Calculated properties

We ran r²SCAN on FeHO$_2$ (space group P1) and found that its largest atomic spin magnetic moment is 3.945 Bohr magnetons. Measurements on FeHO2 (α (goethite), Pnma) find an ordered moment of 4 μB (for Fe).